Simulation summary

At the SevenNet-l3i5 (machine-learned potential) level, tetragonal Cr₄MnFeB₄ (P4/m) shows a Hill shear modulus of 143.3 GPa, a Hill-averaged Young's modulus of 371.0 GPa, an elastic constant C11 of 443.7 GPa, an elastic constant C12 of 191.1 GPa, an elastic constant C13 of 253.8 GPa and an elastic constant C33 of 425.3 GPa.
According to DFT (LDA), tetragonal Li₆O₂ClBr (P4/mmm) has a Hill shear modulus of 44.63 GPa, a Hill-averaged Young's modulus of 107.7 GPa, an elastic constant C11 of 110.1 GPa, an elastic constant C12 of 37.10 GPa and an elastic constant C13 of 36.37 GPa.
At the PET-OMat-S (machine-learned potential) level, hexagonal NiCoIn (P6₃/mmc) shows a Hill shear modulus of 31.24 GPa, a Hill-averaged Young's modulus of 86.99 GPa, an elastic constant C11 of 199.9 GPa, an elastic constant C12 of 157.4 GPa, an elastic constant C13 of 46.78 GPa and an elastic constant C33 of 310.3 GPa.
According to PET-MAD-S 1.6 (machine-learned potential), trigonal SnPbSi (P3m1) (remark: doubtful: it relaxed to a cell whose proportions differ from the given one's by over 8%) has a Hill shear modulus of 17.02 GPa, a Hill-averaged Young's modulus of 45.37 GPa, an elastic constant C11 of 70.55 GPa, an elastic constant C12 of 27.05 GPa, an elastic constant C13 of 37.76 GPa and an elastic constant C33 of 60.42 GPa.